compound & system & method & DOS within ~0.2 eV of E$_F$ [states/eV per atom] \\
\hline
CuAl2-type Zr$_2$Ni(101) & d$_{slab}$ = 4.1 Å & PW91 & 1.242 \\
NiSi & (001) surface slab, around 11 angstroms thick, outermost nickel swapped out for platinum & optB88-vdW & 0.353 \\